DFT (PBEsol) run on Pt2Cu2AsPS4 (Cm) finished: average volume per atom = 16.7 Å³ per atom
HSE06 hybrid DFT run on B5PAsSb3 (R3m), -0.75% biaxial strain in the (10-10) plane finished: calculated E_g = 1.04 eV
DFT-LDA run on 2H-vanadium ditelluride (No. 194) finished: average DOS within approximately ±0.2 eV of the Fermi level = 0.814 states/eV per atom, spin polarization near the Fermi level = -18.15 %, largest atomic spin magnetic moment = 0.560 μB
mBEEF run on Cs2SrCdBr6 (No. 225) finished: average electron effective mass = 0.40 m₀
HSE06 hybrid DFT run on RbNaNb2O6 (No. 6) (remark: doubtful: the cell's symmetry or starting geometry may have kept it from a lower structure) finished: calculated minimum direct band gap = 3.482 eV
HSE06 hybrid DFT run on wurtzite indium(III) nitride (No. 186), +4.5% shear, axes [1-100] and [0001] finished: calculated minimum direct band gap = 0.604 eV [observed: unstrained InN (wurtzite, P63mc): band gap 0.69 eV (0 K)]
r2SCAN meta-GGA run on Zr2SiGeO8 (I-4m2), +1% biaxial strain in the (110) plane (remark: without LO-TO splitting) finished: top zone-centre optical mode = 959 cm-1
HSE12 run on L12 FeCu3 (No. 221) (remark: not the ground state) finished: frequency of the lowest Γ-point optical mode (negative values denote imaginary frequencies) = 158.0 cm-1
DFT (PBEsol) run on ZnTe (F-43m), -0.5% biaxial strain in the (001) plane finished: calculated minimum direct band gap = 1.245 eV [observed: unstrained ZnTe (cubic, F-43m): band gap 2.26 eV (300 K)]
DFT-LDA run on KCoTe2 (No. 160) (remark: doubtful: it includes the strain energy of another functional's geometry) finished: formation enthalpy = -0.41 eV/atom
DD-RSH-CAM run on CrCdInF6 (No. 149) finished: net spin moment = 0.33 Bohr magnetons per atom
HSE06 hybrid DFT run on Zn5S4Te (P3m1) finished: calculated minimum direct band gap = 1.134 eV
DFT (PBEsol) run on YTiInAl (No. 99) (remark: not the ground state) finished: C33 = 111.7 GPa, C44 = 54.63 GPa, largest atomic spin magnetic moment = 0.644 μB
GFN1-xTB (tight binding) run on Ga5PAs4 (I-4m2), on the lattice of In5PAs4 finished: frequency of the lowest Γ-point optical mode (negative values denote imaginary frequencies) = 47.61 cm-1
HSE12s run on MgHf3N4 (Pm-3m) finished: isotropic Poisson ratio (VRH) = 0.211, longitudinal sound speed in the polycrystalline material = 6.797 km s⁻¹, v_t (polycrystal) = 4.114 km s⁻¹, Debye temperature derived from elastic moduli = 605.0 K
HSE06 hybrid DFT run on GaGeBi (R-3m) finished: formation enthalpy = 0.09 eV/atom